Calculated properties

Compound  System  Functional  Remark  Leaving-group distance d(Zn–O_lg) at the attacked Zn [Å]  Distance from the molecule-derived attacking H to the attacked Zn site [Å]  Interatomic distance between the reacting molecule's attacking H and the migrating H [Å]  O(leaving)–H(transferred) distance [Å]
amorphous InGaZnO4  reaction Zn-O + H2 → Zn-H + H-O of one molecule with one Zn-O bond, at one 2.06 Å bond picked as typical, with the attacked Zn bonded to 5 O, and the leaving O to 2 Zn and 2 In at angles of 84°, 115° and 138° to the bond, with the molecule beside it, before it reacts  r²SCAN+rVV10  a learned potential made the glass  2.08  4.14  0.76  3.81